DFT results

single adatom of Co on Mo(110) with one quarter of its top-layer sites taken by Zn by r2SCAN+rVV10 (remark: the added element's arrangement is assumed) → distance to the nearest Mo atom (at the easiest hop's saddle) 2.34 Å, height above the clean surface's outermost atom (at the easiest hop's saddle) 1.71 Å, Bader charge (at the easiest hop's saddle) -0.09 e, magnitude of its Hirshfeld spin moment (at the easiest hop's saddle) 2.13 μB